Relaxed structures from a DFT study of an ordered monolayer of the amine C6H7N (R-NH2 → RNH2*, R = phenyl) on bare Re(0001)

They can include metastable forms, forms that only their symmetry keeps from distorting, and reference structures, such as a clean host or a free molecule. Many lattices were held, and may come from another functional. Learned potentials proposed many of the starting structures, and made any amorphous part.

A slab (12 C, 14 H, 2 N and 24 Re atoms), relaxed in rev-vdW-DF2 with the first 12 atoms held:
52
Lattice="-6.8788 2.3829 0 -2.7515 -4.7658 0 0 0 30" pbc="T T F"
Re -5.503 -3.177 1
Re -2.752 -3.177 1
Re -6.879 -0.794 1
Re -4.127 -0.794 1
Re -1.376 -0.794 1
Re -5.503 1.589 1
Re -4.127 -3.971 3.226
Re -8.255 -1.589 3.226
Re -5.503 -1.589 3.226
Re -2.752 -1.589 3.226
Re -6.879 0.794 3.226
Re -4.127 0.794 3.226
Re -5.493 -3.175 5.544
Re -2.727 -3.173 5.515
Re -6.859 -0.788 5.531
Re -4.102 -0.77 5.545
Re -1.347 -0.791 5.529
Re -5.466 1.591 5.556
Re -4.097 -3.969 7.626
Re -8.246 -1.578 7.636
Re -5.492 -1.589 7.619
Re -2.739 -1.597 7.623
Re -6.879 0.804 7.626
Re -4.096 0.798 7.767
H -2.285 -2.36 10.086
H -6.6 -1.529 10.072
H -5.258 0.5 10.099
N -4.227 0.546 10.068
H -3.895 -0.42 10.254
H -0.616 -0.537 10.558
N -2.721 -2.097 10.983
C -6.4 -2.005 11.046
C -6.531 -3.384 11.173
H -3.373 -2.826 11.285
C -0.762 -0.805 11.614
C -1.829 -1.653 11.966
H -5.999 -0.161 12.083
C -6.063 -1.242 12.165
H -8.697 -2.059 12.315
C -3.566 0.784 12.419
H -3.711 -0.286 12.528
C -6.785 2.069 12.599
C -2.038 -1.953 13.323
C -5.829 -1.838 13.404
C -5.953 -3.221 13.528
H -2.883 -2.586 13.605
C -6.982 1.751 13.947
C -1.181 -1.447 14.299
H -5.564 -1.217 14.264
H -3.029 1.048 14.486
H -6.3 2.139 14.707
H -1.357 -1.703 15.348

A slab (12 C, 14 H, 2 N and 24 Re atoms), relaxed in rev-vdW-DF2 with the first 12 atoms held:
52
Lattice="-4.1273 -7.1486 0 4.1273 -2.3829 0 0 0 30" pbc="T T F"
Re 0 -7.943 1
Re -1.376 -5.56 1
Re 1.376 -5.56 1
Re 0 -3.177 1
Re 2.751 -3.177 1
Re 1.376 -0.794 1
Re -2.751 -6.354 3.226
Re 0 -6.354 3.226
Re -1.376 -3.971 3.226
Re 1.376 -3.972 3.226
Re 0 -1.589 3.226
Re 2.752 -1.589 3.226
Re -2.767 -7.921 5.527
Re -0.006 -7.938 5.538
Re -1.4 -5.556 5.534
Re 1.361 -5.54 5.533
Re -0.007 -3.175 5.537
Re 2.725 -3.174 5.527
Re -1.401 -8.717 7.606
Re -0.026 -6.338 7.619
Re -1.404 -3.955 7.62
Re -0.03 -1.577 7.606
Re -2.762 -6.362 7.723
Re 1.377 -3.957 7.722
H 1.06 -7.584 9.936
H 0.215 -4.302 9.922
H -0.008 -8.824 10.123
N -3.13 -6.225 10.079
N 1.059 -3.722 10.079
H 0.729 -2.75 10.13
H -0.499 -6.192 10.601
H -1.782 -3.637 10.591
C -2.489 -6.604 11.302
C 1.709 -4.092 11.299
C -1.106 -6.487 11.466
C 2.298 -5.349 11.458
H 3.902 -2.342 12.252
H 1.214 -2.229 12.256
C -3.275 -7.007 12.386
C 1.665 -3.213 12.386
C -0.536 -6.715 12.721
C -1.345 -3.349 12.71
H -0.907 -4.338 12.838
H 0.538 -6.6 12.851
C -2.703 -7.229 13.638
C 2.146 -3.602 13.636
C -1.329 -7.072 13.814
C -1.43 -2.488 13.806
H -3.344 -7.521 14.475
H 2.08 -2.904 14.475
H -0.868 -7.235 14.791
H -1.055 -2.809 14.782

A slab (12 C, 14 H, 2 N and 24 Re atoms), relaxed in rev-vdW-DF2 with the first 12 atoms held:
52
Lattice="-4.1273 -7.1486 0 4.1273 -2.3829 0 0 0 30" pbc="T T F"
Re 0 -7.943 1
Re -1.376 -5.56 1
Re 1.376 -5.56 1
Re 0 -3.177 1
Re 2.751 -3.177 1
Re 1.376 -0.794 1
Re -2.751 -6.354 3.226
Re 0 -6.354 3.226
Re -1.376 -3.971 3.226
Re 1.376 -3.972 3.226
Re 0 -1.589 3.226
Re 2.752 -1.589 3.226
Re -1.381 -5.554 5.549
Re 1.346 -5.556 5.55
Re -0.021 -3.166 5.529
Re 2.728 -3.161 5.52
Re 1.353 -0.78 5.526
Re -0.021 -7.914 5.55
Re -2.783 -6.359 7.619
Re -1.394 -3.95 7.63
Re 1.376 -3.945 7.627
Re -0.012 -1.569 7.628
Re 2.731 -1.596 7.632
Re -0.031 -6.345 7.757
H -0.438 -3.827 9.622
N -0.063 -6.479 10.073
H -0.557 -7.369 10.258
H 0.936 -6.641 10.278
H 1.07 -0.727 10.321
C -0.807 -4.172 10.615
H 1.705 -2.245 10.583
C -0.586 -5.492 11.009
N 1.581 -1.315 10.993
H 2.625 -4.598 11.158
C -1.345 -3.242 11.506
H 0.334 -8.813 12.165
C -0.87 -5.864 12.325
C 1.127 -1.282 12.316
H -0.694 -6.893 12.648
C -3.606 -7.275 12.835
C -1.655 -3.624 12.812
H 1.788 -3.28 12.775
C -1.4 -4.933 13.221
C 1.334 -2.372 13.175
H 2.057 -5.286 13.519
C -3.943 -7.197 14.184
H -1.629 -5.244 14.242
C 0.98 -2.295 14.518
H -0.281 -8.669 14.569
C 0.413 -1.129 15.04
H 1.157 -3.157 15.168
H 0.143 -1.065 16.096

A slab (12 C, 14 H, 2 N and 28 Re atoms), relaxed in rev-vdW-DF2 with the first 14 atoms held:
56
Lattice="-6.8788 -7.1486 0 4.1273 -2.3829 0 0 0 30" pbc="T T F"
Re -2.752 -7.943 1
Re -4.127 -5.56 1
Re -1.376 -5.56 1
Re -2.752 -3.177 1
Re 0 -3.177 1
Re 2.751 -3.177 1
Re 1.376 -0.794 1
Re -5.503 -6.354 3.226
Re -2.751 -6.354 3.226
Re 0 -6.354 3.226
Re -1.376 -3.971 3.226
Re 1.376 -3.971 3.226
Re 0 -1.589 3.226
Re 2.752 -1.589 3.226
Re -4.13 -5.549 5.547
Re -2.772 -3.169 5.52
Re -0.014 -3.172 5.518
Re 2.73 -3.174 5.537
Re 1.368 -0.795 5.535
Re -2.769 -7.945 5.582
Re -1.39 -5.566 5.559
Re -5.493 -6.378 7.621
Re 1.35 -3.956 7.623
Re -1.42 -3.929 7.609
Re -0.031 -1.617 7.618
Re -2.749 -6.339 7.717
Re -0.02 -6.327 7.693
Re 2.717 -1.601 7.698
C -2.39 -7.951 9.511
H -5.607 -6.328 9.54
N -0.564 -6.311 9.846
C -1.976 -6.628 10
H 3.143 -2.467 9.993
C -3.569 -8.539 10.139
H -0.35 -5.378 10.26
H -4.119 -4.628 10.347
H 0.497 -3.147 10.344
C -4.272 -7.867 11.138
C -2.701 -6.022 11.057
N 0.425 -3.827 11.113
H 1.319 -4.311 11.25
H -2.293 -5.105 11.501
C -3.851 -6.607 11.592
H -0.48 -1.338 11.571
H 1.755 -1.208 11.617
C -0.154 -3.349 12.301
H -4.387 -6.113 12.407
C -0.61 -2.024 12.413
H 0.042 -5.246 13.318
C -0.305 -4.211 13.399
C -1.169 -1.566 13.609
H 2.623 -2.911 13.681
C -0.86 -3.746 14.59
C -1.29 -2.421 14.706
H -0.956 -4.427 15.439
H -1.725 -2.06 15.639

A slab (12 C, 14 H, 2 N and 28 Re atoms), relaxed in rev-vdW-DF2 with the first 14 atoms held:
56
Lattice="-6.8788 -7.1486 0 4.1273 -2.3829 0 0 0 30" pbc="T T F"
Re -2.752 -7.943 1
Re -4.127 -5.56 1
Re -1.376 -5.56 1
Re -2.752 -3.177 1
Re 0 -3.177 1
Re 2.751 -3.177 1
Re 1.376 -0.794 1
Re -5.503 -6.354 3.226
Re -2.751 -6.354 3.226
Re 0 -6.354 3.226
Re -1.376 -3.971 3.226
Re 1.376 -3.971 3.226
Re 0 -1.589 3.226
Re 2.752 -1.589 3.226
Re -2.776 -7.944 5.532
Re -1.388 -5.561 5.537
Re -2.788 -3.181 5.547
Re -0.021 -3.169 5.533
Re 2.724 -3.171 5.539
Re 1.349 -0.787 5.542
Re -4.153 -5.543 5.551
Re -5.53 -6.373 7.649
Re -2.771 -6.366 7.612
Re -1.38 -3.957 7.619
Re 1.371 -3.954 7.638
Re 2.734 -1.582 7.648
Re -0.014 -6.348 7.733
Re -0.026 -1.597 7.653
N 0.139 -6.401 10.023
H -5.307 -6.339 10.168
H -3.292 -4.762 10.173
H 2.004 -3.344 10.249
H 0.597 -5.509 10.298
C -1.626 -7.922 10.784
C -1.024 -6.659 10.818
N 1.836 -4.055 10.976
H -1.473 -2.285 11.046
H 0.928 -1.588 11.428
H -3.213 -9.169 11.531
C -2.741 -8.185 11.578
C -1.551 -5.66 11.646
H -1.06 -4.682 11.686
C 1.37 -3.555 12.204
C 0.887 -2.239 12.308
C -3.256 -7.199 12.423
C -2.658 -5.937 12.454
H -4.125 -7.411 13.048
H -3.063 -5.161 13.109
C 1.345 -4.381 13.34
H -2.399 -3.019 13.268
C 0.418 -1.76 13.533
H 0.06 -0.73 13.606
C 0.872 -3.894 14.556
C 0.411 -2.58 14.664
H 0.874 -4.548 15.432
H 0.042 -2.198 15.617

A slab (12 C, 14 H, 2 N and 28 Re atoms), relaxed in rev-vdW-DF2 with the first 14 atoms held:
56
Lattice="-6.8788 -7.1486 0 4.1273 -2.3829 0 0 0 30" pbc="T T F"
Re -2.752 -7.943 1
Re -4.127 -5.56 1
Re -1.376 -5.56 1
Re -2.752 -3.177 1
Re 0 -3.177 1
Re 2.751 -3.177 1
Re 1.376 -0.794 1
Re -5.503 -6.354 3.226
Re -2.751 -6.354 3.226
Re 0 -6.354 3.226
Re -1.376 -3.971 3.226
Re 1.376 -3.971 3.226
Re 0 -1.589 3.226
Re 2.752 -1.589 3.226
Re -2.779 -7.921 5.548
Re -4.139 -5.554 5.536
Re -1.411 -5.561 5.535
Re -2.771 -3.157 5.543
Re -0.008 -3.183 5.542
Re 2.721 -3.177 5.543
Re 1.357 -0.786 5.517
Re -5.525 -6.38 7.615
Re -0.014 -6.368 7.617
Re -1.404 -3.968 7.609
Re -0.013 -1.567 7.614
Re 2.743 -1.591 7.627
Re -2.758 -6.336 7.738
Re 1.347 -3.963 7.734
H 0.139 -4.584 9.812
H -0.148 -1.707 9.866
H -3.112 -7.614 10.053
H -1.57 -7.003 10.123
N -2.567 -6.744 10.106
N 1.027 -4.142 10.129
H 1.632 -4.902 10.465
C 0.202 -1.937 10.884
C -2.932 -5.963 11.239
C 0.808 -3.166 11.162
H -4.95 -6.712 11.252
H -0.961 -5.127 11.524
H 3.655 -2.427 11.644
C -4.231 -6.058 11.752
C -1.989 -5.16 11.888
C 0.005 -0.997 11.893
C 1.184 -3.445 12.482
H 1.633 -4.411 12.713
C -4.572 -5.377 12.92
C -2.333 -4.49 13.063
C 0.401 -1.27 13.205
H -1.458 -7.846 13.318
C 0.986 -2.503 13.493
C -3.625 -4.591 13.583
H -1.569 -3.904 13.581
H 0.24 -0.533 13.995
H -3.896 -4.063 14.5
H 1.297 -2.739 14.515

A slab (12 C, 14 H, 2 N and 28 Re atoms), relaxed in rev-vdW-DF2 with the first 14 atoms held:
56
Lattice="-6.8788 -7.1486 0 4.1273 -2.3829 0 0 0 30" pbc="T T F"
Re -2.752 -7.943 1
Re -4.127 -5.56 1
Re -1.376 -5.56 1
Re -2.752 -3.177 1
Re 0 -3.177 1
Re 2.751 -3.177 1
Re 1.376 -0.794 1
Re -5.503 -6.354 3.226
Re -2.751 -6.354 3.226
Re 0 -6.354 3.226
Re -1.376 -3.971 3.226
Re 1.376 -3.971 3.226
Re 0 -1.589 3.226
Re 2.752 -1.589 3.226
Re -4.152 -5.554 5.535
Re -1.397 -5.55 5.535
Re -2.772 -3.177 5.538
Re -0.022 -3.163 5.532
Re 2.733 -3.176 5.534
Re 1.352 -0.792 5.549
Re -2.761 -7.94 5.575
Re -2.756 -6.305 7.647
Re 0.004 -6.335 7.637
Re -1.393 -3.967 7.635
Re 1.344 -3.974 7.616
Re 2.742 -1.601 7.648
Re -5.531 -6.35 7.72
Re -0.016 -1.611 7.677
H -3.904 -8.572 9.594
C -2.732 -8.61 9.589
H -2.765 -6.411 9.659
C -2.079 -7.329 9.757
N 0.017 -1.467 9.975
C -6.31 -7.344 10.319
H 1.133 -4.998 10.267
H -0.973 -1.545 10.277
H 0.571 -2.233 10.373
C -1.048 -7.184 10.742
H -0.605 -6.2 10.897
N 1.311 -4.377 11.075
H -2.064 -4.556 11.193
C -5.332 -7.168 11.284
H 0.429 -3.918 11.33
C -4.783 -5.882 11.511
H -4.968 -8.031 11.851
C -1.883 -4.006 12.123
C -2.254 -2.655 12.193
H -4.02 -5.755 12.283
H -1.094 -5.708 13.189
C -1.357 -4.649 13.249
C 2.079 -4.33 13.387
H 1.801 -3.273 13.439
C -1.185 -3.95 14.445
C -1.525 -2.596 14.504
H -0.778 -4.457 15.322
H -1.387 -2.037 15.433

A slab (12 C, 14 H, 2 N and 32 Re atoms), relaxed in rev-vdW-DF2 with the first 16 atoms held:
60
Lattice="-5.503 -9.5315 0 4.1273 -2.3829 0 0 0 30" pbc="T T F"
Re -1.376 -10.326 1
Re -2.752 -7.943 1
Re 0 -7.943 1
Re -1.376 -5.56 1
Re 1.376 -5.56 1
Re 0 -3.177 1
Re 2.752 -3.177 1
Re 1.376 -0.794 1
Re -4.127 -8.737 3.226
Re -1.376 -8.737 3.226
Re -2.751 -6.354 3.226
Re 0 -6.354 3.226
Re -1.376 -3.971 3.226
Re 1.376 -3.971 3.226
Re 0 -1.589 3.226
Re 2.752 -1.589 3.226
Re -1.397 -10.309 5.516
Re -2.769 -7.915 5.537
Re 2.728 -3.168 5.539
Re 1.344 -0.777 5.505
Re -0.01 -7.936 5.551
Re -1.407 -5.549 5.551
Re 1.36 -5.54 5.551
Re -0.017 -3.158 5.571
Re -2.773 -11.086 7.597
Re -4.159 -8.719 7.607
Re -1.413 -8.749 7.625
Re -0.004 -6.382 7.618
Re -2.757 -6.375 7.719
Re -1.373 -3.963 7.654
Re 1.331 -3.964 7.719
Re -0.02 -1.507 7.658
H -1.226 -3.982 9.571
C -0.05 -4.032 9.663
H -0.145 -6.214 9.827
N 0.024 -1.606 9.914
H 0.19 -9.157 10.029
H -2.875 -9.167 10.058
C 0.421 -5.307 10.144
N -2.951 -6.501 10.157
H 3.177 -3.824 10.214
H 0.597 -0.837 10.278
C 0.498 -2.881 10.35
H -2.94 -5.528 10.472
C -2.346 -8.75 10.927
C -2.286 -7.358 11.087
C 1.269 -5.411 11.259
C 1.341 -3.002 11.452
H -1.729 -10.674 11.668
H 1.545 -6.393 11.651
C -1.693 -9.592 11.83
C 1.713 -4.273 11.929
H 1.685 -2.095 11.958
C -1.564 -6.832 12.166
H -1.505 -5.75 12.307
H 2.35 -4.364 12.812
C -0.975 -9.066 12.907
C -0.915 -7.679 13.066
H -0.454 -9.727 13.603
H -0.356 -7.246 13.899

A slab (12 C, 14 H, 2 N and 32 Re atoms), relaxed in rev-vdW-DF2 with the first 16 atoms held:
60
Lattice="-6.8788 2.3829 0 -1.3757 -7.1486 0 0 0 30" pbc="T T F"
Re -4.127 -5.56 1
Re -1.376 -5.56 1
Re -5.503 -3.177 1
Re -2.751 -3.177 1
Re -6.879 -0.794 1
Re -4.127 -0.794 1
Re -1.376 -0.794 1
Re -5.503 1.589 1
Re -2.751 -6.354 3.226
Re -6.879 -3.971 3.226
Re -4.127 -3.971 3.226
Re -1.376 -3.971 3.226
Re -5.503 -1.589 3.226
Re -2.752 -1.589 3.226
Re -6.879 0.794 3.226
Re -4.127 0.794 3.226
Re -4.104 -5.546 5.518
Re -1.338 -5.549 5.538
Re -5.492 -3.17 5.546
Re -2.722 -3.149 5.535
Re -6.855 -0.78 5.518
Re -4.089 -0.783 5.538
Re -1.365 -0.787 5.546
Re -5.474 1.617 5.535
Re -2.733 -6.323 7.621
Re -4.093 -3.967 7.615
Re -1.347 -3.955 7.628
Re -5.485 -1.557 7.621
Re -6.845 0.799 7.615
Re -4.099 0.811 7.628
Re -6.862 -3.966 7.733
Re -2.735 -1.583 7.733
N -6.705 -3.945 10.069
N -2.58 -1.561 10.069
H -2.244 -5.194 10.199
H -5.866 -4.517 10.225
H -6.414 -2.96 10.155
H -1.737 -2.128 10.226
H -2.294 -0.574 10.153
H -5.001 -0.434 10.207
C -2.069 -5.941 10.985
C -7.734 -4.255 11.014
C -3.606 -1.875 11.018
C -4.822 -1.18 10.992
C -3.053 -6.214 11.938
H -3.998 -5.666 11.896
H -6.747 -0.909 11.913
H -2.441 -3.387 12.026
C -3.393 -2.85 11.997
C -5.801 -1.455 11.95
H -5.201 1.378 12.026
C -6.151 1.917 11.994
C -5.586 -2.421 12.937
C -0.262 -0.734 12.944
C -1.468 -0.03 12.926
C -4.378 -3.121 12.951
H -4.189 -3.878 13.716
H -6.359 -2.636 13.679
H -2.244 -0.244 13.664
H -6.958 0.891 13.71

A slab (12 C, 14 H, 2 N and 32 Re atoms), relaxed in rev-vdW-DF2 with the first 16 atoms held:
60
Lattice="-5.503 -9.5315 0 4.1273 -2.3829 0 0 0 30" pbc="T T F"
Re -1.376 -10.326 1
Re -2.752 -7.943 1
Re 0 -7.943 1
Re -1.376 -5.56 1
Re 1.376 -5.56 1
Re 0 -3.177 1
Re 2.752 -3.177 1
Re 1.376 -0.794 1
Re -4.127 -8.737 3.226
Re -1.376 -8.737 3.226
Re -2.751 -6.354 3.226
Re 0 -6.354 3.226
Re -1.376 -3.971 3.226
Re 1.376 -3.971 3.226
Re 0 -1.589 3.226
Re 2.752 -1.589 3.226
Re -1.394 -10.317 5.52
Re -2.774 -7.921 5.539
Re -0.005 -7.941 5.546
Re -1.409 -5.553 5.537
Re 1.358 -5.552 5.519
Re -0.023 -3.155 5.54
Re 2.746 -3.176 5.546
Re 1.342 -0.787 5.536
Re -2.769 -11.097 7.615
Re -4.152 -8.726 7.629
Re -1.407 -8.741 7.62
Re -0.017 -6.332 7.616
Re -1.4 -3.959 7.629
Re 1.345 -3.975 7.619
Re -2.758 -6.347 7.731
Re -0.007 -1.582 7.732
H 0.26 -8.874 10.138
N -2.874 -6.226 10.067
H 3.006 -4.098 10.146
N -0.126 -1.459 10.068
H -2.635 -8.883 10.226
H -2.825 -5.212 10.228
H 0.118 -4.116 10.239
H -0.068 -0.444 10.221
C -2.078 -8.347 11.006
C -2.087 -6.947 11.02
C 0.674 -3.576 11.016
C 0.66 -2.176 11.026
H -1.352 -10.141 11.945
H -4.129 -9.926 12.013
C -1.35 -9.048 11.971
C -1.347 -6.265 11.991
H 1.415 -5.364 11.955
H -1.359 -5.171 12.009
C 1.408 -4.271 11.981
C 1.393 -1.488 11.998
C -0.623 -8.369 12.952
C -0.621 -6.973 12.952
C 2.133 -3.586 12.96
C 2.124 -2.19 12.96
H -0.051 -8.923 13.7
H -0.061 -6.424 13.714
H 2.711 -4.136 13.706
H 2.682 -1.636 13.719

A slab (12 C, 14 H, 2 N and 32 Re atoms), relaxed in rev-vdW-DF2 with the first 16 atoms held:
60
Lattice="-9.6303 2.3829 0 -2.7515 -4.7658 0 0 0 30" pbc="T T F"
Re -8.254 -3.177 1
Re -5.503 -3.177 1
Re -2.751 -3.177 1
Re -9.63 -0.794 1
Re -6.879 -0.794 1
Re -4.127 -0.794 1
Re -1.376 -0.794 1
Re -8.254 1.589 1
Re -4.127 -3.971 3.226
Re -11.006 -1.589 3.226
Re -8.255 -1.589 3.226
Re -5.503 -1.589 3.226
Re -2.752 -1.589 3.226
Re -9.63 0.794 3.226
Re -6.879 0.794 3.226
Re -4.127 0.794 3.226
Re -8.239 -3.176 5.539
Re -2.755 -3.163 5.535
Re -9.611 -0.782 5.522
Re -6.876 -0.785 5.524
Re -8.243 1.587 5.522
Re -5.51 -3.185 5.569
Re -4.117 -0.779 5.551
Re -1.349 -0.794 5.567
Re -10.983 -1.614 7.588
Re -8.249 -1.593 7.622
Re -5.524 -1.558 7.588
Re -6.872 0.809 7.624
Re -4.082 -3.928 7.703
Re -2.749 -1.575 7.673
Re -9.6 0.756 7.683
Re -4.143 0.806 7.736
C -1.489 -0.818 9.81
C -3.968 -4.186 9.922
C -6.436 -3.74 9.947
C -5.071 -3.285 9.857
C -2.821 -1.33 9.909
C -3.915 -0.365 9.911
N -9.99 0.706 9.925
H -4.905 -2.273 10.187
H -10.22 -0.258 10.174
H -3.001 -3.911 10.342
H -4.894 -0.662 10.287
H -7.149 -0.404 10.26
H -7.197 -3.087 10.375
H -2.941 -2.234 10.501
H -9.246 1.082 10.528
H -9.766 -2.713 10.63
N -7.12 -0.537 11.284
C -10.131 -2.907 11.65
H -7.46 -1.452 11.576
C -7.482 0.523 12.1
H -10.415 -0.821 12.153
C -10.504 -1.856 12.495
C -7.941 0.289 13.413
C -10.973 -2.097 13.787
H -8.019 -0.74 13.773
C -8.305 1.348 14.238
H -11.26 -1.267 14.434
H -8.663 1.137 15.248
